Formula  Symmetry  Case  Theory  Calculated smallest direct gap [eV]
Al2BP2As  P3m1  +1% biaxial strain in the (0001) plane  HSE06  1.950